Task: estimate the HSE06 on r²SCAN geometries result for Si_C at a 90° C-core Shockley partial on the (0001) basal plane of CSi (P6$_{3}$mc, #186) (4H polytype, Burgers vector 1/3⟨1-100⟩, line along ⟨11-20⟩, glide plane (0001), core structure: glide set, with the single-period reconstruction, one defect per 12.3 Å of line) (remark: not checked against measurements).
Answer: ε(+1/0) − E$_{VBM}$ in the bulk 0.29 eV

Task: estimate the r²SCAN result for N_i at a pure-edge threading dislocation with b = 1/3⟨11-20⟩ in AlN (P6$_{3}$mc, #186) (Burgers vector 1/3⟨11-20⟩, line along [0001], glide plane (1-100), core structure: 4 ring, one defect per 10.0 Å of line) (remark: not checked against measurements).
Answer: charge transition level ε(+3/+2) at the dislocation core, relative to the bulk VBM 0.65 eV, charge transition level ε(+2/+1) at the dislocation core, relative to the bulk VBM 0.67 eV, charge transition level ε(+1/0) at the dislocation core, relative to the bulk VBM 0.95 eV, charge transition level ε(0/-1) at the dislocation core, relative to the bulk VBM 1.40 eV, ε(+1/0) − E$_{VBM}$ in the bulk 1.67 eV and ε(0/-1) − E$_{VBM}$ in the bulk 2.13 eV